DFT results

According to r2SCAN, Sc8CO4N3 [R-3m] has a colour CIELAB (L*) of 46, a colour CIELAB (a*) of 57, a colour CIELAB (b*) of 4 and a colour CIELAB (C*) of 57.

According to r2SCAN, cubic MnPtCuGa [F-43m] has a colour CIELAB (L*) of 74, a colour CIELAB (a*) of -1, a colour CIELAB (b*) of 11 and a colour CIELAB (C*) of 11.

According to r2SCAN, tetragonal Cu5AgAu4 [P4/mmm] has a colour CIELAB (L*) of 84, a colour CIELAB (a*) of 2, a colour CIELAB (b*) of 11 and a colour CIELAB (C*) of 11.

At the r2SCAN level, Sr2IrAuAl4 [Amm2] shows a colour CIELAB (L*) of 75, a colour CIELAB (a*) of 7, a colour CIELAB (b*) of 9 and a colour CIELAB (C*) of 11.